{"compound": "HfSnO4", "space_group": "I4_1/amd, #141", "method": "MACE-MPA-0 (machine-learned potential)", "remark": "doubtful: the cell is unstable against strain in DFT", "c11 [GPa]": 295.4, "c12 [GPa]": 112.0, "c13 [GPa]": 127.2, "c33 [GPa]": 374.7, "c44 [GPa]": 19.88}
{"compound": "AgInGe2O6", "space_group": "R-3", "method": "PBEsol", "c11 [GPa]": 266.5, "c12 [GPa]": 90.83, "c13 [GPa]": 30.36, "c33 [GPa]": 93.58, "c44 [GPa]": -0.58}
{"compound": "GeO", "space_group": "P4/nmm, #129", "method": "LDA", "c11 [GPa]": 138.9, "c12 [GPa]": 144.5, "c13 [GPa]": 15.21, "c33 [GPa]": 65.92, "c44 [GPa]": 32.94}
{"compound": "RbZnCl3", "space_group": "P6_3/mmc, #194", "method": "PBEsol", "c11 [GPa]": 33.87, "c12 [GPa]": 12.01, "c13 [GPa]": 6.87, "c33 [GPa]": 54.14, "c44 [GPa]": -0.74, "highest zone-center phonon frequency of the computed cell [cm^-1]": 272.3}
{"compound": "SnO2", "space_group": "P3_121, #152", "method": "LDA", "c11 [GPa]": 25.36, "c12 [GPa]": 21.09, "c13 [GPa]": 13.41, "c33 [GPa]": 54.09, "c44 [GPa]": 2.66}
{"compound": "Ta2W2O11", "space_group": "R-3m, #166", "method": "MACE-MPA-0+D3(BJ) (machine-learned potential)", "c11 [GPa]": 132.8, "c12 [GPa]": 72.38, "c13 [GPa]": 25.60, "c33 [GPa]": 32.47, "c44 [GPa]": 0.01, "highest zone-center phonon frequency of the computed cell [cm^-1]": 989.0}
{"compound": "KSnO3", "space_group": "P4mm, #99", "method": "PBEsol", "c11 [GPa]": 111.5, "c12 [GPa]": 65.68, "c13 [GPa]": 33.80, "c33 [GPa]": 48.00, "c44 [GPa]": 21.81}
{"compound": "Zr2FeB2", "space_group": "P4/mbm, #127", "method": "SevenNet-0 (machine-learned potential)", "c11 [GPa]": 178.2, "c12 [GPa]": 179.9, "c13 [GPa]": 154.7, "c33 [GPa]": 289.2, "c44 [GPa]": 65.88}
{"compound": "LiBiO3", "space_group": "R-3", "method": "PBE", "c11 [GPa]": 154.1, "c12 [GPa]": 71.45, "c13 [GPa]": 11.84, "c33 [GPa]": 69.09, "c44 [GPa]": 1.17, "highest zone-center phonon frequency of the computed cell [cm^-1]": 518.4}
{"compound": "ZrSiC2", "space_group": "R3m, #160", "method": "PBEsol", "remark": "doubtful: the cell is unstable against strain in DFT", "c11 [GPa]": 284.0, "c12 [GPa]": 94.67, "c13 [GPa]": 96.92, "c33 [GPa]": 359.2, "c44 [GPa]": -17.09}
{"compound": "Ni3AgAl6", "space_group": "P-3m1, #164", "method": "EAM (force field)", "c11 [GPa]": 72.15, "c12 [GPa]": 82.68, "c13 [GPa]": 45.02, "c33 [GPa]": 100.5, "c44 [GPa]": -15.53, "highest zone-center phonon frequency of the computed cell [cm^-1]": 326.0}
{"compound": "AgPd2AuSn2", "space_group": "P-3m1, #164", "method": "SevenNet-0 (machine-learned potential)", "c11 [GPa]": 96.56, "c12 [GPa]": 99.88, "c13 [GPa]": 83.36, "c33 [GPa]": 140.4, "c44 [GPa]": -1.59}